DD-PBE0 on HSE06 geometries run on wurtzite ZnO (space group P63mc), Sb on Zn's site, charge +2, spin 1/2, about C3v symmetry, nucleus: Zn with 4 O at 1.93 to 2.11 Å, 3.31 Å from the atom with the most spin, mean of 3 alike (remark: this charge is never the stable one) finished: CQ(⁶⁷Zn) = 26.2 MHz, spin-up minus spin-down electron count in the atom's Voronoi cell = 0.003 electrons
r²SCAN ΔSCF on r²SCAN+rVV10 geometries run on (101) surface of α-cristobalite SiO₂ with a single-silanol density of 4.9 nm⁻², C atom (in C4H12N2Sn; bonded to 3 H and N; C-N 1.44 Å) of the adsorbed product of the step O-Sn(NMe2)3* + H → O-Sn(NMe2)2* + HNMe2 (earlier: Sn(NMe2)4 binds at O-H and loses NMe2 as HNMe2), adsorbed at an areal density of 0.61/nm² (remark: not checked against measurements; the product may have lower forms) finished: C 1s core-level shift relative to C bonded to 3 H and N in gas-phase Sn(NMe2)4 = 0.58 eV, initial-state contribution to the C 1s core-level shift relative to C bonded to 3 H and N in gas-phase Sn(NMe2)4 = 1.42 eV, final-state (screening) part of the C 1s shift (relative to C bonded to 3 H and N in gaseous Sn(NMe2)4) = -0.84 eV